Computed values

According to RPBE on r²SCAN geometries, magnesium interstitial in amorphous MoN (relaxed from the largest voids, site-averaged) (remark: not checked against measurements; a learned potential made the glass; the glass settled further at some sites) has an E$_{sol}$ vs. bulk Mg of -0.55 eV.
At the optB86b-vdW on r²SCAN geometries level, a Si interstitial defect (Si$_{\mathrm{i}}$) in hexagonal hafnium diboride in P6/mmm, #191 (remark: not checked against measurements; may not be converged with the cell's size; it pushes an atom of B off its site) shows an E$_{sol}$(Si) vs. bulk Si of 8.31 eV.
According to r²SCAN, Be replacing C (BeC) in cubic titanium(IV) carbide in Fm$\bar{3}$m, #225 (chemical-potential range limited by precipitation of the pure elements or by vacancies forming spontaneously, without other compounds as competing phases) (remark: not checked against measurements) has a defect formation energy of dissolved Be, Ti-rich chemical potentials, bulk Be reference of 2.27 eV and a defect formation energy of dissolved Be, C-rich chemical potentials, bulk Be reference of 3.07 eV.
At the r²SCAN level, Os on Si's site in MoSi2 in I4/mmm (rich limits set by the pure elements or spontaneous vacancies, ignoring other compounds) (remark: not checked against measurements; may not be converged with the cell's size) shows a defect formation energy of dissolved Os, Mo-rich chemical potentials, bulk Os reference of 3.40 eV and a defect formation energy of dissolved Os, Si-rich chemical potentials, bulk Os reference of 4.11 eV.
According to r²SCAN, Li replacing Mo (LiMo) in hexagonal molybdenum monocarbide in P$\bar{6}$m2, #187 (chemical-potential range limited by precipitation of the pure elements or by vacancies forming spontaneously, without other compounds as competing phases) (remark: not checked against measurements) has a defect formation energy of dissolved Li, Mo-rich chemical potentials, bulk Li reference of 3.76 eV and a defect formation energy of dissolved Li, C-rich chemical potentials, bulk Li reference of 3.33 eV.
According to r²SCAN, palladium interstitial in hydrogenated SiCN glass, 39 at.% hydrogen (net charge 0, mean of per-cell minimum-energy sites) (remark: not checked against measurements; the glass is a bond-switching model) has an E$_{sol}$ vs. bulk Pd of 0.83 eV and a solution energy relative to an isolated Pd atom of -3.26 eV.
According to PBEsol on rescaled r²SCAN geometries, a P interstitial defect (P$_{\mathrm{i}}$) in hexagonal Ti$_2$AlC in P6$_3$/mmc, #194 (most stable position, P coordination: 3 Al + 6 Ti, P precursor: PH$_3$, by-product: H$_2$) (remark: not checked against measurements) has an E$_{sol}$ (no ZPE) of -0.59 eV and a solution energy including r2SCAN zero-point energy of -0.77 eV.
At the RPBE on r²SCAN geometries level, a Li interstitial defect (Li$_{\mathrm{i}}$) in hexagonal Ta$_2$AlC in P6$_3$/mmc, #194 (remark: not checked against measurements) shows an E$_{sol}$(Li) vs. bulk Li of 1.59 eV.
At the PBEsol on r²SCAN geometries level, gold interstitial in amorphous Si$_3$N$_4$ (charge state +1, E$_F$ at midgap, averaged over the lowest-energy site of each cell) (remark: not checked against measurements; a learned potential made the glass; the guest binds to a flaw of the glass in some cells; the glass settled further in some cells) shows an E$_{sol}$ vs. bulk Au of 2.06 eV and a solution energy relative to an isolated Au atom of -1.67 eV.
At the PBEsol on r²SCAN geometries level, iridium interstitial in amorphous Ta$_2$O$_5$ (charge state +2, E$_F$ at midgap, averaged over the lowest-energy site of each cell) (remark: not checked against measurements; a learned potential made the glass) shows an E$_{sol}$ vs. bulk Ir of 2.47 eV and a solution energy relative to an isolated Ir atom of -5.90 eV.
At the DD-PBE0 on r²SCAN geometries level, lanthanum interstitial in amorphous MgAl$_2$O$_4$ (charge state +1, E$_F$ at midgap, averaged over the lowest-energy site of each cell) (remark: not checked against measurements; a learned potential made the glass; charge or spin leaves the guest in some cells) shows a solution energy relative to an isolated La atom of -4.96 eV.
At the r²SCAN on r²SCAN+rVV10 geometries level, one H2O molecule in SnO$_2$ glass (guest in the most stable position of one cell, its centre 1.72 Å from the nearest atom of the empty glass, nearest guest–host pair H–O at 1.38 Å) (remark: not checked against measurements; a learned potential made the glass; bonds of the glass change; for the intact gas, which may also react with the glass) shows an energy of solution from the gas phase (negative if energetically favourable) of -0.48 eV.
At the DD-PBE0 on r²SCAN geometries level, an extra Fe atom in fluorosilicate glass (SiOF) with 7% F (charge -1, Fermi level at mid-gap, mean over cells' lowest sites) (remark: not checked against measurements; the glass is a bond-switching model) shows a solution energy relative to an isolated Fe atom of 3.17 eV.
According to PBEsol on r²SCAN geometries, molybdenum interstitial in amorphous GeSe (net charge 0, mean of per-cell minimum-energy sites) (remark: not checked against measurements; a learned potential made the glass) has an E$_{sol}$ vs. bulk Mo of 0.29 eV and a solution energy relative to an isolated Mo atom of -6.82 eV.
At the r²SCAN level, F trapped at a vacancy of Ti in tetragonal TiTaN$_2$ in I4$_1$/amd, #141 (F, neighbours 6×N, 2×Ta, 1×Ti, cost of the vacancy included, F sourced from F$_2$ gas, extracted Ti returned to the pure element) (remark: not checked against measurements; the real crystal is probably full of vacancies, unlike this ideal one) shows an E$_{sol}$ (no ZPE) of 0.56 eV and a heat of solution with zero-point correction of 0.60 eV.
At the PBEsol on r²SCAN geometries level, Zn on Ta's site in Ta2C in P-3m1 (rich limits set by the pure elements or spontaneous vacancies, ignoring other compounds) (remark: not checked against measurements) shows a defect formation energy of dissolved Zn, Ta-rich chemical potentials, bulk Zn reference of 3.12 eV and a defect formation energy of dissolved Zn, C-rich chemical potentials, bulk Zn reference of 2.12 eV.
At the RPBE on r²SCAN geometries level, Cd on N's site in MoN in Pnma (rich limits set by the pure elements or spontaneous vacancies, ignoring other compounds) (remark: not checked against measurements; the perfect host can distort, which makes this less sure) shows a defect formation energy of dissolved Cd, Mo-rich chemical potentials, bulk Cd reference of 7.54 eV and a defect formation energy of dissolved Cd, N-rich chemical potentials, bulk Cd reference of 7.98 eV.
According to r²SCAN on r²SCAN+rVV10 geometries, one HF molecule in x = 1.75 composition of a-SiOₓ modeled by Si$_{40}$O$_{70}$ (guest in the most stable position of one cell, its centre 2.74 Å from the nearest atom of the empty glass, nearest guest–host pair H–O at 1.77 Å) (remark: not checked against measurements; the glass is a bond-switching model) has an energy of solution from the gas phase (negative if energetically favourable) of -0.35 eV.
According to PBEsol on r²SCAN geometries, Cd replacing C (CdC) in orthorhombic molybdenum hemicarbide in Pbcn, #60 (chemical-potential range limited by precipitation of the pure elements or by vacancies forming spontaneously, without other compounds as competing phases) (remark: not checked against measurements) has a defect formation energy of dissolved Cd, Mo-rich chemical potentials, bulk Cd reference of 7.37 eV and a defect formation energy of dissolved Cd, C-rich chemical potentials, bulk Cd reference of 7.98 eV.
At the r²SCAN level, Sc replacing Co (ScCo) in cubic cobalt disilicide in Fm$\bar{3}$m, #225 (remark: not checked against measurements) shows a Sc impurity formation energy, referenced to bulk Sc and bulk Co of 2.97 eV.
At the RPBE on rescaled r²SCAN geometries level, O trapped at a vacancy of V in hexagonal vanadium aluminium carbide in P6$_3$/mmc, #194 (O coordinated by 3 Al and 1 V, vacancy formation energy included, O from H$_2$O releasing H$_2$, removed V referenced to elemental V) (remark: not checked against measurements) shows an E$_{sol}$ (no ZPE) of 2.81 eV and a solution energy including r2SCAN zero-point energy of 2.61 eV.
At the RPBE on r²SCAN geometries level, an extra Au atom in amorphous Ru72B28 (relaxed from the largest voids, mean over sites) (remark: not checked against measurements; a learned potential made the glass) shows an E$_{sol}$ vs. bulk Au of 1.82 eV.
According to optB86b-vdW on r²SCAN geometries, Co replacing N (CoN) in tetragonal ditungsten nitride in I4$_1$/amd, #141 (remark: not checked against measurements; the host's order may not be its lowest) has a dissolution energy of Co with bulk Co and N$_2$ as reference states of 4.00 eV.
According to r²SCAN+rVV10, one N2 molecule in amorphous ZrSiO4 (at one cell's lowest site, centred 2.71 Å from the nearest atom of the undisturbed glass, closest contact N to Zr 2.51 Å) (remark: not checked against measurements; a learned potential made the glass; bonds of the glass change) has an energy of solution from the gas phase (negative if energetically favourable) of -0.25 eV and a zero-point energy correction to the solution energy of 0.06 eV.